HSE06 on r²SCAN geometries predicts that an O atom (bonded to 2 Ga and 1 Zn; 2.99 Å from the defect) at interstitial H (charge -1; as a hydroxyl; nearest metals Ga at 2.4 Å, Zn at 2.5 Å, Ga at 2.5 Å, Zn at 2.7 Å and Zn at 2.8 Å) in amorphous InGaZnO4 generated with a cooling rate of 3 K/ps (remark: such values missed their lab check; a learned potential made the glass; it may ionize in a larger cell; metals trap two of the electrons, and in HSE06 such forms are almost never as stable as charge +1; includes a lasting rearrangement of the glass) has a ¹⁷O quadrupolar coupling constant C_Q of 5.59 MHz.